Calculated properties

Crystal & Symmetry & Case & Functional & Remark & Result \\
\hline
I elimination from adsorbed cyclo[CH(SiI2)CHCHCHCH] to cyclo[CH(SiI)CHCHCHCH]* and I* on the hexagonal MoSi2(10-11) surface terminated by Si & - & - & r2SCAN+rVV10//rev-vdW-DF2 & the same calculation in rev-vdW-DF2 missed its lab check; the surface itself rearranges; the saddle has no imaginary mode on a rigid slab; the barrier may be too low, as DFT didn't follow the whole path & activation barrier relative to the adsorbed reactant 0.33 eV \\
C on O's site with added F near the interface of amorphous HfO2 on amorphous InGaZnO4 & - & 6.1 Å into the amorphous InGaZnO4 from interface 1 & HSE06 hybrid DFT & one site in one model & net magnetic moment (spin only) in charge state +5 0.00 μB \\
the gas-phase ligand exchange GeCl4 + Ga(CH3)3 → GeCl3CH3 + Ga(CH3)2Cl & - & - & r2SCAN-D4//ωB97X-D3(BJ) & not checked against measurements & ΔH‡(298 K) relative to separated reactants on the singlet surface 65.5 kJ/mol \\
zinc-blende SiGe & F-43m & B on Si's site next to a vacancy of Si, an ordered alloy, net spin 1 μB at charge -2 and 0 μB at charge -3 & HISS & the spin is unsure; the same atoms are lower as another defect; a lower electronic state was found; the pair isn't bound at some charges; such barriers missed their lab check, and real ones can be far lower & electron capture barrier E_b (classical, CCD, initial charge state q = -2) 0.04 eV; Marcus-theory energy barrier to electron capture, initial charge -2 0.04 eV; Marcus hole-capture barrier, q = -3 1.68 eV \\
ScF3(100) at its fivefold site & - & reaction Sc(CH3COO)2* + F* → Sc vacancy + ScF(CH3COO)2(g) at a top Sc atom (originally bonded to 5 F), 1.62 nm² cell & rev-vdW-DF2//r2SCAN+rVV10 & not checked against measurements; a state may be metastable; includes a rearrangement of the surface; the vacancy's form may be peculiar to r2SCAN+rVV10 & desorption energy (E_des) of the etch product 5.30 eV \\
amorphous oxide with a metal composition of In:Ga:Zn = 1:3:6 & - & O atom (bonded to 1 Ga and 3 Zn; 3.05 Å from the defect) at an O vacancy (charge 0; the missing O was bonded to 1 In, 1 Ga and 2 Zn; nearest metals Zn at 1.6 Å, Zn at 1.7 Å, In at 2.2 Å, Ga at 2.4 Å and Zn at 2.8 Å) & r2SCAN meta-GGA & such values missed their lab check; a learned potential made the glass & C_Q(¹⁷O) 3.64 MHz; η (EFG) 0.78 \\
P on Si's site with added H near the interface of HfO2/SiO2 on Si(001) & - & 7.2 Å into the Si from interface 1, the upper (001) face of Si against SiO2 & HSE06 hybrid DFT & one site in one model; the passivant doesn't stay bonded at the defect; this method missed its lab check & (+2/0) charge transition level above the Si VBM 0.30 eV \\
wurtzite AlN & - & Sc replacing Al neighboring the Al vacancy, net spin 1 μB at charge -2 and 0 μB at charge -3, in a metastable form at charge -2 & DD-r2SCAN & - & (3-/2-) defect level above the top of the valence band 3.33 eV; (3-/2-) defect level below the bottom of the conduction band 3.32 eV \\